| formula | space group | method | remark | result |
|---|---|---|---|---|
| Mn2CO | P-6m2 | MS2 | - | mean carrier speed at the Fermi energy 3.869 10⁵ m/s; largest on-site spin moment 3.126 μB |
| AlNi | #166 | MS2 | doubtful | mean carrier speed at the Fermi energy 6.369 10⁵ m/s |
| B2 IrAl | #221 | r2SCAN | - | mean carrier speed at the Fermi energy 4.199 10⁵ m/s; VRH shear modulus G 110.6 GPa; Young's modulus E in the Hill approximation 289.7 GPa; elastic stiffness coefficient c11 354.4 GPa; elastic stiffness coefficient c12 204.1 GPa; elastic stiffness coefficient c44 143.2 GPa |
| ZrN | P63/mmc | AM05 | doubtful | mean carrier speed at the Fermi energy 4.822 10⁵ m/s |